{"compound": "CaAgTeF", "space_group": "P4/nmm", "system": "-1% uniaxial strain along [001]", "method": "PET-MAD-S 1.6 (machine-learned potential)", "strain energy E_s [meV per atom]": 0.294, "σ (uniaxial, tension positive) [GPa]": -0.450}
{"compound": "HfTiBr6", "space_group": "P-31m", "system": "+4.5% biaxial strain in the (11-20) plane", "method": "rev-vdW-DF2", "remark": "doubtful", "strain energy E_s [meV per atom]": 14.45, "direction-averaged in-plane stress σ_ip (positive for tension) [GPa]": 1.715}
{"compound": "Co2Nb2SiGe", "space_group": "#115", "system": "+2.4% uniaxial strain along [001]", "method": "r2SCAN", "strain energy E_s [meV per atom]": 7.185, "σ (uniaxial, tension positive) [GPa]": 6.446}
{"compound": "V2Sc", "space_group": "#191", "system": "+1% biaxial strain in the (0001) plane", "method": "CHGNet 0.3.0 (machine-learned potential)", "strain energy E_s [meV per atom]": 2.991, "direction-averaged in-plane stress σ_ip (positive for tension) [GPa]": 2.353}
{"compound": "NiPt2Ti3Si3", "space_group": "#156", "system": "-2% uniaxial strain along [11-20]", "method": "PET-OMat-S (machine-learned potential)", "strain energy E_s [meV per atom]": 3.978, "σ (uniaxial, tension positive) [GPa]": -3.874}
{"compound": "RhCs3F6", "space_group": "#12", "system": "-2% uniaxial strain along [010]", "method": "r2SCAN", "strain energy E_s [meV per atom]": 0.805, "σ (uniaxial, tension positive) [GPa]": -0.492}
{"compound": "GeS2", "space_group": "#122", "system": "+3% uniaxial strain along [001]", "method": "PET-OMat-S (machine-learned potential)", "strain energy E_s [meV per atom]": 1.239, "σ (uniaxial, tension positive) [GPa]": 0.523}
{"compound": "Hf3Zr3GaBi2", "space_group": "P-62m", "system": "+4.5% biaxial strain in the (11-20) plane, other dimensions held", "method": "MACE-MPA-0 (machine-learned potential)", "strain energy E_s [meV per atom]": 56.21, "direction-averaged in-plane stress σ_ip (positive for tension) [GPa]": 8.026}
{"compound": "PdCo9Fe2", "space_group": "#156", "system": "-1% uniaxial strain along [0001]", "method": "MACE-MPA-0 (machine-learned potential)", "strain energy E_s [meV per atom]": 1.043, "σ (uniaxial, tension positive) [GPa]": -2.881}
{"compound": "willemite-II Si3N4", "system": "+1.5% biaxial strain in the (001) plane, other dimensions held", "method": "MACE-MPA-0+D3(BJ) (machine-learned potential)", "strain energy E_s [meV per atom]": 7.781, "direction-averaged in-plane stress σ_ip (positive for tension) [GPa]": 8.479}
{"compound": "Mo5Ge3", "space_group": "I4/mcm", "system": "+0.75% shear strain between [100] and [001]", "method": "PET-OMat-S (machine-learned potential)", "strain energy E_s [meV per atom]": 0.197, "shear stress τ [GPa]": 0.559}
{"compound": "HgLi2GeS2Se2", "space_group": "#42", "system": "-2% biaxial strain in the (001) plane", "method": "CHGNet 0.3.0 (machine-learned potential)", "strain energy E_s [meV per atom]": 1.616, "direction-averaged in-plane stress σ_ip (positive for tension) [GPa]": -0.527}
{"compound": "Zn3STe2", "space_group": "#156", "system": "+1% uniaxial strain along [1-100], other dimensions held", "method": "Stillinger-Weber (force field)", "strain energy E_s [meV per atom]": 1.106, "σ (uniaxial, tension positive) [GPa]": 1.353}
{"compound": "BaSbAs", "space_group": "#11", "system": "+0.5% uniaxial strain along [001]", "method": "r2SCAN", "strain energy E_s [meV per atom]": 0.107, "σ (uniaxial, tension positive) [GPa]": 0.242}
{"compound": "ordered HgSe0.75Te0.25", "space_group": "#160", "system": "+2% biaxial strain in the (0001) plane, other dimensions held", "method": "Stillinger-Weber (force field)", "strain energy E_s [meV per atom]": 7.850, "direction-averaged in-plane stress σ_ip (positive for tension) [GPa]": 2.071}
{"compound": "1T-PtS2", "space_group": "#164", "system": "+3% biaxial strain in the (10-10) plane", "method": "LDA", "strain energy E_s [meV per atom]": 12.74, "direction-averaged in-plane stress σ_ip (positive for tension) [GPa]": 3.901}
{"compound": "ZnHgSSe", "space_group": "P3m1", "system": "-4.5% biaxial strain in the (10-10) plane, other dimensions held", "method": "r2SCAN", "strain energy E_s [meV per atom]": 50.86, "direction-averaged in-plane stress σ_ip (positive for tension) [GPa]": -7.762}
{"compound": "Mn2Ni3", "space_group": "R-3m", "system": "-3.6% biaxial strain in the (10-10) plane, other dimensions held", "method": "PBEsol", "remark": "doubtful: the reference from which the result counts may be unsound", "strain energy E_s [meV per atom]": 51.32}
{"compound": "Au2Li2SeS", "space_group": "#12", "system": "+0.5% biaxial strain in the (010) plane", "method": "PBEsol", "strain energy E_s [meV per atom]": 0.107, "direction-averaged in-plane stress σ_ip (positive for tension) [GPa]": 0.184}
{"compound": "CuRh4Sc5", "space_group": "#123", "system": "+3% shear strain between [100] and [001]", "method": "MACE-MPA-0 (machine-learned potential)", "strain energy E_s [meV per atom]": 2.363, "shear stress τ [GPa]": 1.494}
{"compound": "Al3Ga4P6As", "space_group": "#160", "system": "+1% biaxial strain in the (10-10) plane, other dimensions held", "method": "PET-OMAD-S (machine-learned potential)", "strain energy E_s [meV per atom]": 2.356, "direction-averaged in-plane stress σ_ip (positive for tension) [GPa]": 1.800}
{"compound": "SrMgAg2In2", "space_group": "P-3m1", "system": "+1% biaxial strain in the (0001) plane", "method": "r2SCAN", "remark": "doubtful", "strain energy E_s [meV per atom]": 2.001}
{"compound": "C13H10N4O5", "space_group": "#5", "system": "-1.5% biaxial strain in the (010) plane", "method": "r²SCAN+D3(BJ)-ATM", "strain energy E_s [meV per atom]": 0.503, "direction-averaged in-plane stress σ_ip (positive for tension) [GPa]": -0.592}
{"compound": "In2BiS4", "space_group": "Imma", "system": "+4.5% uniaxial strain along [010], other dimensions held", "method": "r2SCAN", "strain energy E_s [meV per atom]": 10.89, "σ (uniaxial, tension positive) [GPa]": 2.835}